DFT results

formula	symmetry	system	method	surface formation energy [J/m2]
Ti2V2Ir(110) surface	I4/mmm	film 8.6 angstroms in thickness	DFT (PBEsol)	2.47